Simulation summary

Formula  Space group  System  Method  Remark  Substitutional energy [eV]
MoSi2-type Cr2Al  -  In_Al center, sublattice concentration 1/9  MACE-MPA-0 (machine-learned potential)  -  1.5
monoclinic Ag2 Cu3 Pt1  Cm, monoclinic  Pd_Pt center, sublattice concentration 1/9  BEEF-vdW  doubtful: it includes the strain energy of another functional's geometry  0.1
beta-HgS  F-43m  V substituting for Hg, 1 in 27  optPBE-vdW  doubtful: it includes the strain energy of another functional's geometry  -1.4
tetragonal ordered Sc3In0.5Ga0.5  P4/mmm, tetragonal  Si_Ga center, sublattice concentration 1/4  HSE06 hybrid DFT  doubtful: it includes the strain energy of another functional's geometry  -0.2
L12 VCo3  -  Ir_Co center, sublattice concentration 1/24  GGA-PBEsol  -  -0.3
chalcopyrite CuGaTe2  I-42d, tetragonal  As_Ga center, sublattice concentration 1/8  GGA-PBEsol  -  1.7
V2CrGaO6  R3  Pb substituting for V (site 1 of 2), 1 in 8  r²SCAN+rVV10  -  5.2
tetragonal Al1 Ca2 O4  I4/mmm, tetragonal  Zn_Al center, sublattice concentration 1/5  HSE06 hybrid DFT  doubtful: the cell isn't fully relaxed  5.7
monoclinic Al5 As5 Ga1 Sb1  Pm, monoclinic  Se_As center (site 5 of 5), sublattice concentration 1/20  r²SCAN+D3(BJ)  -  0.7
CoPt3  Pm-3m  Sn substituting for Pt, 1 in 24  SevenNet-l3i5 (machine-learned potential)  -  -0.4
orthorhombic GdNiO3  -  N_O center (4-fold site), sublattice concentration 1/24  r2SCAN meta-GGA  -  4.4
tetragonal Ag1 Al2 Cu1 Te4  I-4, tetragonal  Bi_Te center, sublattice concentration 1/16  PET-OMAD-S (machine-learned potential)  -  1.5
delafossite PdCoO2  R-3m  Hf substituting for Co, 1 in 7  HSE06 hybrid DFT  -  -4.3
Zn3Se2Te  Imm2  Sb substituting for Se, 1 in 10  HSE06 hybrid DFT  doubtful: it includes the strain energy of another functional's geometry  2.8
Nb1 Se6 Zr2  -  Te_Se center (next to 1 Nb and 2 Zr) in a sheet, sublattice concentration 1/18  MS0  doubtful: it includes the strain energy of another functional's geometry  0.8
monoclinic Al4 As6 Ga3 P1  Cm, monoclinic  Si_Ga center (next to 2 As and 2 P), sublattice concentration 1/6  r²SCAN+D3(BJ)  doubtful: it includes the strain energy of another functional's geometry  1.6
orthorhombic As1 Rh1 Ti1  Pnma, orthorhombic  Mn_Ti center, sublattice concentration 1/8  r²SCAN+rVV10  doubtful: it includes the strain energy of another functional's geometry  1.7
tetragonal ordered InAs0.5Sb0.5  I-42d, tetragonal  P_As center, sublattice concentration 1/8  SevenNet-l3i5 (machine-learned potential)  -  0.0
tetragonal Au2 Ir1 Sc1  P4/mmm, tetragonal  Ti_Sc center, sublattice concentration 1/8  GGA-PBEsol  -  1.2
monoclinic Ca6 Ge2 O1  P21/c, monoclinic  S_O center, sublattice concentration 1/4  r²SCAN+D3(BJ)  -  2.4
Cd2Hg2STe3  Pmm2  P substituting for Te (site 1 of 3), 1 in 12  HSE06 hybrid DFT  doubtful: it includes the strain energy of another functional's geometry  1.7
hexagonal B6 Ta1 Ti2  P6/mmm, hexagonal  C_B center, sublattice concentration 1/18  GGA-PBEsol  doubtful  2.0
tetragonal Ag1 Ba1 Ge1 Mg2  I4mm, tetragonal  Sn_Ge center, sublattice concentration 1/5  LAK  doubtful: it includes the strain energy of another functional's geometry  0.1
tetradymite-type Bi2Te2Se  R-3m  As substituting for Bi, 1 in 14  rVV10  -  0.7